| Crystal | Space group | Case | Functional | Remark | Result |
|---|---|---|---|---|---|
| Nb2Mo3 | R-3m | neutral B interstitial, 35-atom cell | PBEsol | - | average DOS within approximately ±0.4 eV of the Fermi level 0.565 states/eV per atom |
| Ta2CrB6 | P6/mmm, No. 191 | - | LDA | - | average DOS within approximately ±0.4 eV of the Fermi level 0.423 states/eV per atom; spin polarization near E_F 29.40 %; maximum spin magnetic moment on a single atom 1.448 μ_B |
| InCu3O2 | Ibam, No. 72 | Cd substitutional on In (Cd_In), Cd doping level: 16.7% | LDA | - | average DOS within approximately ±0.4 eV of the Fermi level 0.202 states/eV per atom |
| La3YGa4 | P4/mmm, No. 123 | neutral antisite Ga on the La sublattice (Ga_La) (8-fold site), supercell size: 32 atoms | HSE06 | - | average DOS within approximately ±0.4 eV of the Fermi level 0.504 states/eV per atom |
| YZrN2 | P4/mmm, No. 123 | - | SCAN+rVV10 | - | average DOS within approximately ±0.4 eV of the Fermi level 0.230 states/eV per atom |
| Ca2Pt3Zn | R-3m | neutral N interstitial, 24-atom cell | r2SCAN | - | average DOS within approximately ±0.4 eV of the Fermi level 0.337 states/eV per atom |
| Rb2PdF5 | P4/mmm | neutral F vacancy (6-fold site), 32-atom cell | LDA | - | average DOS within approximately ±0.4 eV of the Fermi level 0.093 states/eV per atom |
| Sc2Pt4AlSi3 | P-4m2, No. 115 | Sb substitutional on Si (Sb_Si) (8-fold site), substituted fraction x = 1/12 | r²SCAN+SOC | - | average DOS within approximately ±0.4 eV of the Fermi level 0.475 states/eV per atom |
| Cr5Te6Se2 | C2/m | - | LDA | - | average DOS within approximately ±0.4 eV of the Fermi level 0.459 states/eV per atom; spin polarization near E_F 71.20 %; maximum spin magnetic moment on a single atom 3.428 μ_B |
| Pt4Pd3Ni | C2/m, No. 12 | neutral antisite Ni on the Pt sublattice (Ni_Pt) (next to 1 Ni, 7 Pd and 4 Pt), supercell size: 32 atoms | BEEF-vdW | - | average DOS within approximately ±0.4 eV of the Fermi level 1.509 states/eV per atom; spin polarization near E_F -26.43 %; net spin magnetic moment per cell 10.84 μ_B; maximum spin magnetic moment on a single atom 0.874 μ_B |
| TaMo3Se6Te2 | P-6m2 | W substituting for Mo (site 1 of 2), 1 in 12 | LDA | doubtful: the cells may differ in a second way, such as a distortion that only some of them made, so their differences needn't come from the stated change | average DOS within approximately ±0.4 eV of the Fermi level 0.232 states/eV per atom |
| Ca2Pt3PdZn4 | C222, No. 21 | Ag substitutional on Zn (Ag_Zn) (site 2 of 3), substituted fraction x = 1/12 | r²SCAN+SOC | - | average DOS within approximately ±0.4 eV of the Fermi level 0.271 states/eV per atom |